Formula  Symmetry  System  Functional  Remark  Formation energy [eV]
Ni9RhFe2  P4/mmm  neutral V_Rh center, 48-atom cell, chemical potentials of the pure elements  r2SCAN meta-GGA  doubtful: it includes the strain energy of another functional's geometry  1.0
MoW3Ge2Si6  C2/m  neutral W_Ge center, 36-atom cell, chemical potentials of the pure elements  r2SCAN meta-GGA  -  2.8
InGa5N5Sb  P3m1  neutral Ga vacancy (site 2 of 5), 36-atom cell, from the pure elements  r2SCAN meta-GGA  -  1.2
NbCu3Se3Te  R3m  neutral V_Te center, 32-atom cell, chemical potentials of the pure elements  MACE-MPA-0 (machine-learned potential)  -  2.8
CrMo4  I4/m  neutral V_Mo center, molybdenum-rich, 25 atoms/cell  PET-OMat-S (machine-learned potential)  -  2.9
CaPtP  Pmc21  neutral B interstitial, 24-atom cell, from the pure elements  DFT (PBEsol)  -  2.1
CoRu5MoW  Amm2  neutral W_Mo center, 32-atom cell, chemical potentials of the pure elements  PET-OMat-S (machine-learned potential)  -  -0.1
Cd2Mg2S3Se  Cmmm  neutral V_S center (next to 2 Cd and 4 Mg), 32-atom cell, chemical potentials of the pure elements  DFT (PBEsol)  -  3.3